Within PBEsol, a TlSbO4(100) slab (#65) (slab thickness = 6.9 Å) is found to have a mean nearest-neighbor separation of 2.010 Å, a slab thickness d between the centres of the outermost atoms of 6.948 Å and a minimum atomic pair distance r_min of 1.902 Å.
The (10-10) surface of SrAu6Si (R-3m) (3.9 Å film) was studied in vdW-DF2 (remark: doubtful: it includes the strain energy of another functional's geometry), where its surface energy per unit area equals 0.5 J/m².